| Compound | Symmetry | Theory | Result |
|---|---|---|---|
| Eu1 P2 Zr1 | R3̄m | r2SCAN | net magnetic moment μ 0.00 μ_B/atom |
| CaNpZr2O8 | Cmmm | r2SCAN | first-neighbor distance r(Np–O) 2.03 Å; first-neighbor distance r(Zr–O) 2.05 Å; first-neighbor distance r(Ca–O) 2.27 Å |
| C1 Ti3 Zn1 | Pm3̄m | r2SCAN | real dielectric function ε1(633 nm) 7.9; imaginary permittivity ε″ at 633 nm 26 |
| Bi4CoFe3O12 | P1 | r2SCAN+U | density of states effective mass for electrons 8.1 m_0; electron effective density of states (Nc) at 300 K 5.8e+20 cm⁻³; gap to the next-higher conduction band in the same spin channel 0.02 eV; hole effective mass 1.9 m_0; density of states effective mass of holes 2.5 m_0; Nv at 300 K 1e+20 cm⁻³ |
| Rh3 Sb1 Te1 | Pmc2₁ | r2SCAN | ħω_p (intraband, unscreened) 2.83 eV; minimum unscreened plasma energy over polarizations 1.89 eV; energy of the lowest plasmon mode 20.64 eV; solar absorptance at zero transmittance 44 %; visible light transmittance of a 10 nm film 20 %; spectral width of the hyperbolic regime 0.00 eV |
| P1 Ru5 Ta2 | Pbam | r2SCAN | electric field gradient Vzz at Ta -10.1 ×10²¹ V/m²; EFG asymmetry parameter η at the Ta site 0.03; Ta quadrupolar coupling constant CQ (absolute value) 773 MHz; highest Ta NQR frequency 166 MHz; electric field gradient Vzz at P 4.75 ×10²¹ V/m²; EFG asymmetry parameter η at the P site 0.41 |
| ordered Mg₀.₅Cd₀.₅S | C2/m | r2SCAN | ∂Eg/∂p 5.5 meV/GPa; calculated band gap volume deformation potential -0.44 eV; calculated logarithmic volume derivative of the minimum direct bandgap -1.03 eV; incompressibility K 80.5 GPa |
| Mn3 Si1 W2 | R3̄m | r2SCAN | maximum integrated spin magnetization within an atomic sphere 1.94 μ_B |
| ordered Zr₀.₅Ti₀.₅Sb | P2₁ | r2SCAN | first-neighbor distance r(Ti–Sb) 2.83 Å; first-neighbor distance r(Zr–Sb) 2.90 Å |
| Al1 Au1 Ce1 | Pnma | r2SCAN | number of 3p electrons per aluminum atom in filled states 2.3; band center ε_3p − EF of occupied Al states -2.33 eV |
| Hf1 Mn2 S4 | P4₁22 | r2SCAN | mean Bader basin volume V_Bader of Mn 12.8 Å3; mean Bader basin volume V_Bader of Hf 12.2 Å3; mean Bader basin volume V_Bader of S 26.9 Å3 |
| C₁₈H₁₆ | P2₁/c | r2SCAN+rVV10 | energy separation ΔE to the next valence band 0.00 eV |
| Au1 Cu2 Sc8 | C2/m | r2SCAN | ρλ product along the least favorable axis 99.3 ×10⁻¹⁶ Ω m² |
| Ga1 O1 Sc4 Sn1 | Cmcm | r2SCAN | number of 3d electrons per scandium atom in filled states 1.7; band center ε_3d − EF of occupied Sc states -2.16 eV; number of 4s electrons per gallium atom in filled states 1.3; band center ε_4s − EF of occupied Ga states -6.33 eV; number of 4p electrons per gallium atom in filled states 2.9; band center ε_4p − EF of occupied Ga states -1.68 eV |
| K3 Nd1 O7 Si2 | P6₃/mcm | r2SCAN | density of states effective mass for electrons 0.59 m_0; electron effective density of states (Nc) at 300 K 1.1e+19 cm⁻³; gap to the next-higher conduction band 0.48 eV; hole effective mass 2.5 m_0; density of states effective mass of holes 2.9 m_0; Nv at 300 K 1.2e+20 cm⁻³ |
| Ba1 O6 U1 Zr1 | P3̄1c | HSE06 | calculated smallest valence-to-conduction band separation at the same k-point 4.13 eV; calculated band gap with SOC 3.76 eV; calculated lowest direct bandgap including spin-orbit interaction 3.78 eV |